First-principles data

- SrBaBr$_2$F$_2$ [P4mm, no. 99]: DFT (r2SCAN) energy above the convex hull 14 meV per atom, cohesive energy (E$_{coh}$) 4.78 eV/atom, ρ$_{calc}$ 4.93 g/cm3